We ran GGA-PBEsol on random substitution of ruthenium by cobalt in Ru [P6₃/mmc] (3.1 for every 100 sites of the host lattice, starting from ferromagnetic order) and found that its rms displacement u_rms of atoms from their lattice sites is 0.02 Å and its largest principal lattice strain in any cell vs. the perfect crystal at the same volume (±2 points) is 0.1 %. We ran GGA-PBEsol on random substitution of aluminum by germanium in CuAl₂ [I4/mcm] (c = 2.9/100 per lattice site, or 4% relative to Al sites only) and found that its rms displacement u_rms of atoms from their lattice sites is 0.03 Å and its largest principal lattice strain in any cell vs. the perfect crystal at the same volume (±2 points) is 0.8 %. We ran GGA-PBEsol on random substitution of aluminum by magnesium in IrAl [Pm3̄m] (c = 25.0/100 per lattice site, or 50% relative to Al sites only) and found that its rms displacement u_rms of atoms from their lattice sites is 0.06 Å and its largest principal lattice strain in any cell vs. the perfect crystal at the same volume (±2 points) is 0.2 %. We ran GGA-PBEsol on random substitution of molybdenum by chromium in Mo [Im3̄m] (25.0 for every 100 sites of the host lattice, starting from ferromagnetic order) (remark: from only two cells) and found that its rms displacement u_rms of atoms from their lattice sites is 0.06 Å and its largest principal lattice strain in any cell vs. the perfect crystal at the same volume (±2 points) is 0.1 %. When randomly distributed Al vacancies in Ni₅Al₃ [Cmmm] (defect concentration 17% on the Al sublattice, 6.2 per 100 sites overall, FM starting configuration) is calculated with GGA-PBEsol, the rms displacement u_rms of atoms from their lattice sites is 0.17 Å and the largest principal lattice strain in any cell vs. the perfect crystal at the same volume (±2 points) is 1.3 %. We ran GGA-PBEsol on random substitution of nickel by palladium in NiSi [Pnma] (c = 3.1/100 per lattice site, or 6% relative to Ni sites only) and found that its rms displacement u_rms of atoms from their lattice sites is 0.05 Å and its largest principal lattice strain in any cell vs. the perfect crystal at the same volume (±2 points) is 0.9 %. We ran GGA-PBEsol on random substitution of aluminum by silicon in NiAl [Pm3̄m] (c = 6.1/100 per lattice site, or 12% relative to Al sites only) and found that its rms displacement u_rms of atoms from their lattice sites is 0.06 Å and its largest principal lattice strain in any cell vs. the perfect crystal at the same volume (±2 points) is 0.4 %. We ran GGA-PBEsol on randomly placed Al vacancies in RuAl [Pm-3m] (2.8 per 100 lattice sites, or 6% of the Al sites, begun with parallel moments) (remark: relaxed without spin) and found that its rms displacement u_rms of atoms from their lattice sites is 0.08 Å and its largest principal lattice strain in any cell vs. the perfect crystal at the same volume (±2 points) is 0.1 %. When random substitution of silicon by aluminum in NiSi₂ [Fm3̄m] (c = 5.8/100 per lattice site, or 9% relative to Si sites only) is calculated with GGA-PBEsol, the rms displacement u_rms of atoms from their lattice sites is 0.04 Å and the largest principal lattice strain in any cell vs. the perfect crystal at the same volume (±2 points) is 0.4 %.